| formula | symmetry | functional | G [GPa] | elastic modulus [GPa] | lateral contraction ratio ν | theoretical density [g/cc] | modulus of hydrostatic compression [GPa] | universal elastic anisotropy (AU) |
|---|---|---|---|---|---|---|---|---|
| ScPd6Cu | Fm-3m | r2SCAN | 43.6 | 120 | 0.38 | 10.4 | 165 | 2.9 |
| RbNaS | P4/nmm | r2SCAN+rVV10 | 13.1 | 33.7 | 0.29 | 2.86 | 26.3 | 0.46 |
| LuIrSi | Pnma | r2SCAN | 92.5 | 235 | 0.27 | 12.9 | 168 | 0.31 |
| Ag5AsS5 | C2/m | r2SCAN | 20.5 | 55.1 | 0.34 | 6.07 | 55.1 | 1.6 |
| HoTe2O5Cl | P-1 | r2SCAN+rVV10 | 21.8 | 55.1 | 0.26 | 6.11 | 32.7 | 3.9 |
| La2CuSi | Amm2 | r2SCAN | 23.4 | 61.0 | 0.30 | 5.95 | 51.4 | 0.74 |
| Sr5Ga6 | Cmmm | r2SCAN | 21.6 | 53.7 | 0.24 | 4.34 | 34.2 | 0.43 |
| ABW-type LiZnAsO4·H2O | - | r2SCAN | 20.9 | 52.6 | 0.26 | 3.29 | 35.4 | 0.38 |
| Mg8Al3 | P-1 | r2SCAN | 21.0 | 54.8 | 0.30 | 1.97 | 46.5 | 0.33 |
| Ti5VC6 | C2/m | r2SCAN | 203 | 488 | 0.20 | 5.07 | 273 | 0.00 |
| ScMn2B4 | Immm | r2SCAN | 193 | 438 | 0.14 | 5.12 | 199 | 0.12 |
| Nb7Rh | R-3m | r2SCAN | 64.0 | 173 | 0.35 | 8.99 | 190 | 0.20 |
| La2Ag5Al3 | P-4m2 | r2SCAN | 20.6 | 56.7 | 0.37 | 6.83 | 74.5 | 0.23 |
| Co2SbTe3 | Pm | r2SCAN | 56.6 | 140 | 0.23 | 7.98 | 86.8 | 0.24 |
| Ruddlesden–Popper SrTb2Fe2O7 | - | r2SCAN+U | 77.1 | 200 | 0.30 | 7.05 | 165 | 0.10 |
| CaMn2Si2 | I4/mmm | r2SCAN | 58.6 | 138 | 0.18 | 3.89 | 70.3 | 0.09 |